Computed values

Within r2SCAN+D3(BJ), orthorhombic CsH₂I [Pmmn] (remark: doubtful: it includes the strain energy of another functional's geometry) is found to have an enthalpy of formation of -1.0 eV per atom.
Within r2SCAN+SOC, monoclinic BeCuGaS₃ [Cm] is found to have an enthalpy of formation of -0.9 eV per atom.
tetragonal Ta₃B₂ [P4/mbm] was studied in r2SCAN, where its enthalpy of formation equals -0.7 eV per atom.
Within optB88-vdW, monoclinic TaSi₄GeC₄ [Cm] (remark: doubtful: it includes the strain energy of another functional's geometry) is found to have an enthalpy of formation of 0.1 eV per atom.
hexagonal BaSrPH [P6₃mc] was studied in r2SCAN, where its enthalpy of formation equals -1.0 eV per atom.
Within SG4, orthorhombic CdMg₄STe₄ [Imm2] is found to have an enthalpy of formation of -0.7 eV per atom.
Within HSE06+D3(BJ), monoclinic MgBiSbF₈ [Cm] is found to have an enthalpy of formation of -2.7 eV per atom.
Within HSE06, Cr3Si-type Mo₃Al (remark: doubtful: it includes the strain energy of another functional's geometry) is found to have an enthalpy of formation of -0.2 eV per atom.
Within r2SCAN, orthorhombic Sc₂InN₃ [Pmmm] is found to have an enthalpy of formation of -1.4 eV per atom.
rhombohedral Cd₄HgSSe₄ [R3m] was studied in r2SCAN+SOC, where its enthalpy of formation equals -0.7 eV per atom.
tetragonal Sc₂PdSi₂ [P4/mbm] was studied in r2SCAN, where its enthalpy of formation equals -1.0 eV per atom.
orthorhombic Li₃Y₆Al₂In [Immm] was studied in rev-vdW-DF2 (remark: doubtful: it includes the strain energy of another functional's geometry), where its enthalpy of formation equals -0.3 eV per atom.